Sb6STe8, free-standing 2D crystal, +2.4% equibiaxial in-plane strain | PBEsol | mean distance to the nearest neighbour 2.995 Å | height between the outermost atoms 7.088 Å | shortest distance from Sb to its first shell of neighbours 2.948 Å | longest distance from Sb to its first shell of neighbours 3.137 Å
orthorhombic HfSnO4 (Cmmm, No. 65), -0.8% isotropic strain within the (010) plane | HSE06@PBE | calculated smallest direct gap 4.335 eV
rhombohedral MgTi4O8 (R-3m, No. 166), +1.5% isotropic strain within the (0001) plane | MACE-MPA-0 (machine-learned potential) | volume 11.8 Å³ per atom
trigonal InGaN2 (P3m1, No. 156) | WC | volume 13.6 Å³ per atom
cubic KSF, ε_[001] = -1.6%, uniaxial | PBE+D3 | electron effective mass 0.57 electron masses
cubic nickel monoarsenide (F-43m, No. 216) | PBE | density 5.972 g/cm³ | mean distance to the nearest neighbour 2.294 Å | lattice constant a 5.297 Å | shortest distance from Ni to another atom 2.294 Å; vs experiment: NiAs (nickeline, P63/mmc): density 7.78 g/cm³ (from specific gravity)
rhombohedral CoAu2CdZn4 (R-3m, No. 166) | PBEsol | density of states within about 0.2 eV of the Fermi level 0.390 states/eV per atom | spin polarisation near the Fermi level -16.73 % | largest spin moment on one atom 0.835 μB
trigonal ScInAlN3 (P3m1, No. 156), +2% isotropic strain within the (0001) plane | HSE06 | calculated smallest direct gap 3.441 eV